First-principles data

Task: estimate the r²SCAN result for the (11-22) face of hexagonal Ti5Si3.
Answer: electron work function 3.9 eV
Experimentally, Ti5Si3 (P63/mcm) has a work function of 3.71 eV.

Q: What does r²SCAN give for the (211) face of CoTaHf [P4/mbm] (nonmagnetic calculation)?
A: The electron work function is 4.2 eV.

Q: What does PBEsol give for the (101) face of Sn2CdCu5Te4Se4 [P-42m]?
A: The electron work function is 5.0 eV.